Computed values

orthorhombic Zr2Te (space group No. 63), -1.5% (010) biaxial strain / HSE06 / volume 21.6 Å³ per atom
Mn5Pt (space group Cmmm) / HSE06 / theoretical band gap 0.00 eV
hexagonal FeHfAs (space group No. 189), in the NbFeAs lattice / PBEsol+SOC / density of states within about 0.2 eV of the Fermi level 0.705 states/eV per atom
tetragonal Cu4Pd (space group No. 84), +2.4% (001) biaxial strain / PBEsol / theoretical band gap 0.00 eV
triclinic C42H24N16S2 (space group No. 2) / r2SCAN+D3(BJ) / density 1.459 g/cm³ / mean distance to the nearest neighbour 1.172 Å / lattice constant a 6.849 Å / lattice constant b 11.72 Å / lattice constant c 11.73 Å / mean distance from the S site to its 2 nearest neighbours 1.348 Å
triclinic HgAg2GeSOTe2 (space group No. 1), +0.5% (001) biaxial strain / PBEsol / volume 23.2 Å³ per atom
In3Ga2PSb4 (space group Imm2) / r2SCAN / formation energy -0.22 eV per atom
MgSc3Ni2 (space group P4/mmm) / PBEsol / volume 17.9 Å³ per atom
rhombohedral Pb3MgS4 (space group No. 166) / r2SCANh / theoretical smallest direct gap 1.404 eV
monoclinic Cd2PbSSe2 (space group No. 8) / optB86b-vdW (remark: doubtful: it includes the strain energy of another functional's geometry) / formation energy -0.49 eV per atom
tetragonal Cu6IrNi (space group No. 123), +1% (001) biaxial strain / SOGGA / density of states within about 0.2 eV of the Fermi level 0.710 states/eV per atom / energy relative to the unstrained cell 0.320 meV/atom / mean in-plane stress, positive in tension 0.635 GPa
rhombohedral YbNaO2 (space group No. 166) / mBJ (remark: doubtful) / hole mass (harmonic mean over directions) 3.687 m_e
tetragonal MgSb2O6 (magnesium antimonate) (space group No. 113), in the MgBi2O6 lattice / r2SCAN / shear modulus (Hill average) 66.12 GPa / Young's modulus (Hill average) 156.0 GPa / elastic constant C11 132.0 GPa / elastic constant C12 37.96 GPa / elastic constant C13 51.84 GPa
tetragonal CaGa2S4 (calcium thiogallate) (space group No. 97) / MACE-MPA-0 (machine-learned potential) / lowest optical phonon at the zone centre (negative if imaginary) 67.45 cm⁻¹
trigonal Al6In2Sb5As3 (space group No. 156) / M06-SX / theoretical smallest direct gap 0.470 eV / median energy of the optical transitions 4.404 eV
orthorhombic Al4CuNiRh2 (space group No. 38) / HSE06 / volume 12.8 Å³ per atom